First-principles data

compound	symmetry	case	functional	remark	conduction band minimum below the vacuum level [eV]
rhombohedral PtS₂ (platinum disulfide)	R3̄m, #166	2D sheet, number of layers: 2	r2SCAN+D3(BJ)	-	4.74
hexagonal PbFrCO₃F	P6̄m2, #187	(112̄0) facet, 13.5 Å thick	LDA	-	2.56
tetragonal V₂ZrCaO₈	I4̄m2, #119	(100) facet, 7.0 Å thick	LDA+U	-	4.58
monoclinic InCuMgTe₃	Cm, #8	(010) facet, 8.9 Å thick	MS0	-	3.63
CuAlTe2	-	sheet	PBEsol	-	3.37
orthorhombic AuAsTe	Pnma, #62	(010) facet, 9.0 Å thick	r2SCAN	-	4.78
orthorhombic Si₂CGe	Fmm2, #42	(100) facet, 12.2 Å thick	HSE06	-	3.82
Fr2NaAlCl6	Fm-3m	(110) surface, 14.6 Å film	r2SCAN	-	2.40
tetragonal Zn₂MgSe₃	I4̄m2, #119	(100) facet, 4.0 Å thick	PBEsol+D3	-	3.26
MgBe2Se3	Cc	(010) surface, 11.5 Å film	LDA	-	3.02
monoclinic Rb₂HOBr	P2₁/m, #11	(010) facet, 4.4 Å thick	HSE06	-	1.29
monoclinic SnMgSi₂O₆	C2/c, #15	(001) facet, 10.3 Å thick	MS-B86bl	-	2.56
trigonal Al₃InAs₂Sb₂	P3m1, #156	(112̄0) facet, 10.6 Å thick	SCAN	-	3.89
AlSiCN	P3m1	(11-20) surface, 9.3 Å film	PBEsol	-	3.21
rhombohedral MgCaP₂Se₆	R3, #146	2D sheet, 1L	vdW-DF-cx	-	3.79
monoclinic MoWSnS₆	Cm, #8	2D sheet, 1L	HISS+SOC	-	5.32
orthorhombic Ge₂STe	Pmc2₁, #26	2D sheet, 1L	r2SCAN+rVV10	doubtful	3.41
Ag2ClBr	Fmm2	(010) surface, 11.8 Å film	HSE06	-	3.87
TlCaI₃	-	Hg replacing Tl in a sheet, site fraction 1/6	r2SCAN	doubtful	4.91
Ca2MgS3	P-3m1	(10-10) surface, 10.1 Å film	HISS	-	2.89
VZnAgO₄	-	thin film exposing the (100) face, ~8 Å thick, outermost O replaced by S	PBEsol	-	4.91
triclinic CuMn₂As₂O₈	P1̄, #2	(001) facet, 18.5 Å thick	r2SCAN+rVV10	-	5.69
monoclinic V₃SrO₈	C2/m, #12	(110) facet, 4.7 Å thick	r2SCAN	-	5.33
BiMgS₂Br	-	thin film exposing the (100) face, ~13 Å thick, indexed on the ordered crystal's axes, outermost Bi replaced by Sb	r2SCAN	-	4.44